Relaxed structures from a DFT study of the gas-phase abstraction Ru(MeCp)2 + CH3 → Ru(cyclo[C(CH2)CHCHCHCH])(MeCp) + CH4

They can include metastable forms and fragments. Learned potentials proposed many of the starting structures.

A free molecule (12 C, 13 H and 1 Ru atoms, doublet), relaxed in ωB97X-D3(BJ):
26
pbc="F F F"
Ru 0.145 0.488 -0.389
C 0.695 -0.449 2.647
H -0.185 -0.404 3.292
H 1.373 -1.3 2.737
C 0.928 0.562 1.67
C 0.09 1.71 1.396
H -0.813 1.973 1.946
C 0.678 2.462 0.333
H 0.296 3.395 -0.078
C 1.862 1.778 -0.093
H 2.537 2.102 -0.884
C 2.007 0.603 0.706
H 2.818 -0.122 0.642
C -1.3 -2.39 0.272
H -1.92 -3.19 -0.167
H -0.362 -2.839 0.628
H -1.832 -1.984 1.145
C -1.027 -1.311 -0.734
C -1.837 -0.153 -0.98
H -2.754 0.101 -0.449
C -1.246 0.597 -2.048
H -1.632 1.524 -2.47
C -0.064 -0.092 -2.467
H 0.609 0.216 -3.266
C 0.071 -1.266 -1.657
H 0.864 -2.009 -1.732

The reactants' complex (13 C, 17 H and 1 Ru atoms, doublet), relaxed in ωB97X-D3(BJ):
31
pbc="F F F"
Ru 0.765 0.375 0.253
C -2.024 2.092 0.51
H -2.662 1.201 0.403
H -1.869 2.276 1.583
H -2.572 2.953 0.092
C -0.714 1.895 -0.195
C 0.534 2.523 0.133
H 0.699 3.204 0.968
C 1.517 2.107 -0.82
H 2.562 2.413 -0.839
C 0.883 1.219 -1.745
H 1.357 0.738 -2.6
C -0.491 1.093 -1.362
H -1.245 0.493 -1.871
C -1.475 -1.743 1.392
H -1.602 -2.646 2.013
H -1.847 -1.97 0.382
H -2.104 -0.948 1.819
C -0.036 -1.319 1.347
C 0.958 -1.781 0.421
H 0.783 -2.486 -0.39
C 2.209 -1.172 0.755
H 3.155 -1.326 0.239
C 1.998 -0.329 1.892
H 2.755 0.272 2.394
C 0.617 -0.424 2.258
H 0.136 0.095 3.088
C -0.57 -2.201 -3.031
H -1.532 -2.484 -2.6
H -0.294 -2.563 -4.024
H 0.108 -1.559 -2.465
